Computed values

According to DFT-r2SCAN, an O atom (bonded to 2 Ga and 1 Zn; 2.87 Å from the defect) at an O vacancy holding one H (charge -1; as H on metal; the missing O was bonded to 1 Ga and 3 Zn; nearest metals Ga at 1.8 Å, Zn at 2.1 Å, Zn at 2.2 Å, Zn at 2.8 Å and Zn at 3.2 Å) in amorphous ternary oxide containing gallium and zinc in a mole ratio of 1 to 2 (remark: not checked against measurements; a learned potential made the glass; metals trap two of the electrons, and in HSE06 such forms are almost never as stable as charge +1; without the cell's charged background, about 0.2 eV higher per unit of positive charge; with the core hole its sign may differ) has an initial-state ΔBE(O 1s) vs. the O mean in the defect-free film of -0.28 eV and an O 1s binding energy shift in the initial-state approximation, relative to the same atom without the defect of -0.55 eV.
According to DFT-r2SCAN, an O atom (bonded to 1 In and 2 Ga; 2.75 Å from the defect) at an O vacancy with one H 2.8 Å away (charge -1; as H on metal; the missing O was bonded to 3 Ga; the metals nearest to the vacant site are Ga at 1.5 Å, Ga at 1.7 Å, Ga at 2.2 Å, Ga at 3.2 Å and Ga at 3.3 Å) in amorphous In-Ga oxide (In:Ga = 1:5) (remark: not checked against measurements; a learned potential made the glass; metals trap two of the electrons, and in HSE06 such forms are almost never as stable as charge +1; without the cell's charged background, about 0.2 eV higher per unit of positive charge; with the core hole its sign may differ) has an initial-state ΔBE(O 1s) vs. the O mean in the defect-free film of -0.51 eV and an O 1s binding energy shift in the initial-state approximation, relative to the same atom without the defect of 0.20 eV.